{"formula": "Mg5ZnO6", "sg": "P-3m1", "case": "neutral O vacancy (site 3 of 3), 48-atom cell, from the pure elements", "xc": "r2SCAN+D4", "defect formation enthalpy ΔH_f [eV]": 5.96}
{"formula": "KIrS2", "sg": "R-3m", "case": "neutral S interstitial, 28-atom cell", "xc": "evGW0@r2SCAN", "calculated largest spacing between adjacent energy levels near the Fermi level [eV]": 2.295, "calculated gap between the highest occupied and lowest unoccupied levels [eV]": 2.295}
{"formula": "InAlPSb(11-20) slab", "sg": "R3m, rhombohedral", "case": "4.2 Å thick layer", "xc": "HSE06", "calculated bandgap [eV]": 2.29}
{"formula": "RuRhCoAl3(11-20) slab", "sg": "P3m1, trigonal", "case": "4.1 Å thick layer", "xc": "r²SCAN", "electronic density of states near the Fermi level (within about 0.2 eV) [states/eV per atom]": 0.599, "electron spin polarization in an energy window around E_F [%]": -15.35, "maximum atom-resolved spin moment [Bohr magnetons]": 1.874}
{"formula": "Hf2SnS4Se2", "sg": "P3m1", "case": "neutral Se-on-S antisite (site 4 of 4), 36-atom cell, from the pure elements", "xc": "optB88-vdW", "remark": "doubtful: it includes the strain energy of another functional's geometry", "defect formation enthalpy ΔH_f [eV]": 0.67}
{"formula": "AuGeAs2", "sg": "I-42d, tetragonal", "case": "neutral Au-site vacancy, 32-atom supercell", "xc": "r²SCAN", "electronic density of states near the Fermi level (within about 0.4 eV) [states/eV per atom]": 0.446}
{"formula": "Ag2Cu7(1 0 0) slab", "sg": "C2/m, monoclinic", "case": "10.4 Å thick layer", "xc": "EAM (force field)", "surface energy σ [J/m^2]": 1.21}
{"formula": "ZrCoBC", "sg": "P4/nmm, tetragonal", "xc": "SevenNet-0 (machine-learned potential)", "heat of formation [eV per atom]": -0.64}
{"formula": "In8P3As4Sb", "sg": "R3m, rhombohedral", "case": "neutral P-site vacancy (site 1 of 3), 48-atom supercell", "xc": "HSE06", "calculated gap between the highest occupied and lowest unoccupied levels [eV]": 0.000}
{"formula": "InGa5NP4As", "sg": "R3", "xc": "PBEsol", "calculated bandgap [eV]": 0.19}
{"formula": "Nb2Mo2S3Se5", "sg": "Cm, monoclinic", "case": "As incorporated on the Se sublattice (site 1 of 5), 1 of 15 replaced", "xc": "rVV10", "remark": "doubtful: the cell isn't fully relaxed", "electronic density of states near the Fermi level (within about 0.4 eV) [states/eV per atom]": 0.521}
{"formula": "LaNiCuSi2(1 0 0) slab", "sg": "I-4m2, tetragonal", "case": "4.1 Å thick layer", "xc": "PBEsol", "surface energy σ [J/m^2]": 1.60}
{"formula": "MgTe", "sg": "R-3m", "case": "As substituting for Te, 1 in 14", "xc": "r2SCAN+D4", "calculated largest spacing between adjacent energy levels near the Fermi level [eV]": 2.006, "calculated gap between the highest occupied and lowest unoccupied levels [eV]": 0.378, "observed": "undoped MgTe (phase not stated): band gap 3.5 eV (approximate value)"}
{"formula": "BaVSnF6", "sg": "P1", "xc": "HSE06", "calculated largest spacing between adjacent energy levels near the Fermi level [eV]": 2.540, "calculated gap between the highest occupied and lowest unoccupied levels [eV]": 2.540, "maximum atom-resolved spin moment [Bohr magnetons]": 2.348}
{"formula": "Fe2Pt2PdMn3", "sg": "C2/m, monoclinic", "xc": "SOGGA", "calculated bandgap [eV]": 0.00}
{"formula": "RuZn3", "sg": "I4/mmm", "case": "(100) surface, 7.4 Å film", "xc": "HSE06", "calculated bandgap [eV]": 0.00}
{"formula": "copper(II) tantalate (CuTa2O6)", "sg": "Imm2, orthorhombic", "xc": "PBEsol", "heat of formation [eV per atom]": -2.30}
{"formula": "WMo2O6", "sg": "P42/mnm", "case": "(100) surface, 9.8 Å film", "xc": "r²SCAN", "surface energy σ [J/m^2]": 1.52}
{"formula": "Ti5Ru8Al3", "sg": "P2/m, monoclinic", "case": "neutral antisite Ru on the Al sublattice (site 1 of 2), 32-atom supercell", "xc": "HSE03", "electronic density of states near the Fermi level (within about 0.4 eV) [states/eV per atom]": 0.349}
{"formula": "karrooite (magnesium dititanate)", "sg": "Cmcm, orthorhombic", "case": "Se incorporated on the Mg sublattice, 1 of 6 replaced", "xc": "HSE06", "calculated largest spacing between adjacent energy levels near the Fermi level [eV]": 2.183, "calculated gap between the highest occupied and lowest unoccupied levels [eV]": 2.137, "observed": "undoped MgTi2O5 (pseudobrookite, Cmcm): band gap 3.4 eV"}
{"formula": "HfPdSi2(0 1 0) slab", "sg": "Pmc2_1, orthorhombic", "case": "7.0 Å thick layer", "xc": "EV93", "workfunction [eV]": 3.06}
{"formula": "NbW7", "sg": "R-3m, rhombohedral", "case": "neutral Nb-site vacancy, 32-atom supercell", "xc": "SG4", "electronic density of states near the Fermi level (within about 0.4 eV) [states/eV per atom]": 0.491}
{"formula": "CsCl-type RhIn", "sg": "Pm-3m", "case": "Mn substituting for Rh, 1 in 16", "xc": "optPBE-vdW", "remark": "doubtful: it includes the strain energy of another functional's geometry", "substitution energy E_sub [eV]": 1.64}
{"formula": "SrCaNI", "sg": "P6_3mc, hexagonal", "case": "neutral Ca-site vacancy, 32-atom supercell", "xc": "MGGAC", "total magnetic moment per cell [Bohr magnetons]": 1.983, "maximum atom-resolved spin moment [Bohr magnetons]": 0.454}
{"formula": "germanium(II) sulfide (GeS)", "case": "sheet", "xc": "HSE06", "remark": "doubtful", "electron affinity [eV]": 3.79}
{"formula": "Ni2AgCuAl6(11-20) slab", "sg": "P3m1, trigonal", "case": "8.2 Å thick layer", "xc": "mBEEF", "remark": "doubtful: it includes the strain energy of another functional's geometry", "surface energy σ [J/m^2]": 1.35}
{"formula": "Mo4Cr3", "sg": "P6/mmm, hexagonal", "case": "neutral Mo-site vacancy (15-fold site), 28-atom supercell", "xc": "r2SCAN+rVV10", "electronic density of states near the Fermi level (within about 0.4 eV) [states/eV per atom]": 0.860}
{"formula": "AgS2", "sg": "Cc, monoclinic", "case": "Te incorporated on the S sublattice (site 4 of 4), 1 of 24 replaced", "xc": "r²SCAN", "lattice constant a [Å]": 6.409, "cell parameter along the b axis [Å]": 11.20, "cell length c [Å]": 7.889, "average distance from the dopant site to its nearest neighbor [Å]": 2.493, "relative change in volume per atom [%]": 1.731}
{"formula": "HfCoSi", "sg": "Pnma, orthorhombic", "case": "Bi incorporated on the Co sublattice, 1 of 8 replaced", "xc": "PET-OMat-S (machine-learned potential)", "substitution energy E_sub [eV]": 4.81}
{"formula": "Ca2Ni2GaC", "sg": "Immm, orthorhombic", "xc": "r²SCAN", "lattice constant a [Å]": 3.995, "cell parameter along the b axis [Å]": 6.080, "cell length c [Å]": 8.789, "density ρ [g/cm^3]": 4.344, "mean nearest-neighbour distance [Å]": 2.140, "shortest nearest-neighbor distance [Å]": 1.758}
{"formula": "PtNi3Si4", "sg": "P2_1/m, monoclinic", "case": "Zn incorporated on the Si sublattice (next to 6 Ni and 2 Si), 1 of 16 replaced", "xc": "r²SCAN", "substitution energy E_sub [eV]": 0.29}
{"formula": "In6N3PAs2", "sg": "Cm, monoclinic", "case": "neutral antisite P on the N sublattice (site 1 of 3), 36-atom supercell", "xc": "r²SCAN", "calculated gap between the highest occupied and lowest unoccupied levels [eV]": 0.000}